Computed values

Calculations on Pb6GeSn5 (P3m1) with r2SCAN yield a cell volume per atom of 37 Å^3/atom.
With r2SCAN, we obtain for AlAuCs2H6 (Cm) a cell volume per atom of 21 Å^3/atom.
Calculations on Mn2OsSi (F-43m) with HSE06 (remark: not the ground state) yield a cell volume per atom of 14 Å^3/atom.
With PBEsol, we obtain for Cd3AuCa (I4mm) a cell volume per atom of 23 Å^3/atom.
With SCAN+rVV10, we obtain for VClBr3 (Pmn21) (at 4 GPa) a cell volume per atom of 26 Å^3/atom.
With r2SCAN+rVV10, we obtain for La2OSeF2 (R-3m) a cell volume per atom of 18 Å^3/atom.
With HSEsol, we obtain for VMo (Pm-3m) a cell volume per atom of 14 Å^3/atom.
With HSE06, we obtain for RuNb2TiN2 (Imm2) a cell volume per atom of 12 Å^3/atom.
With r2SCAN, we obtain for GaScYN3 (P3m1) (+1% uniaxial deformation along [1-100]) a cell volume per atom of 12 Å^3/atom.
Calculations on Al2RhRu3Ti2 (P4/mmm) with LDA yield a cell volume per atom of 13 Å^3/atom.
Calculations on Nb3Ru (Fm-3m) with LDA yield a cell volume per atom of 16 Å^3/atom.
Calculations on Ga2NP (P3m1) (+2.4% biaxial strain parallel to (10-10)) with PET-OMat-S (machine-learned potential) yield a cell volume per atom of 17 Å^3/atom.